With RPBE//rev-vdW-DF2, we obtain for the decomposition of surface-bound CN to surface-bound carbon and nitrogen atoms on nickel/silicon-terminated NiSi(111) an activation barrier relative to the adsorbed reactant of 1.51 eV. With rev-vdW-DF2, we obtain for the reaction Ru(C2H5)Cp(CO)2* → Ru(CH3CH)Cp(CO)2* + H* on Ru(10-11) (remark: this method missed its lab check; the barrier may be far too high, as the path may not begin at the reactant's lowest pose) an activation barrier relative to the adsorbed reactant of 0.63 eV. With optB88-vdW//rev-vdW-DF2, we obtain for the reaction Al(CH3)2Cl* → Al(CH3)Cl* + CH3* on Al-terminated RuAl(100) precovered with 2.5 acac per nm² (1.61 nm² cell, acac: acetylacetonate) (remark: the same calculation in rev-vdW-DF2 missed its lab check on clean surfaces' barriers; the saddle has no imaginary mode on a rigid slab) an activation barrier relative to the adsorbed reactant of 1.11 eV. With RPBE//rev-vdW-DF2, we obtain for the breakup of adsorbed acac into adsorbed CH₃CCHC(CH₃)O and adsorbed O on the Al-terminated NiAl(100) facet (acac: acetylacetonate) an activation barrier relative to the adsorbed reactant of 0.22 eV.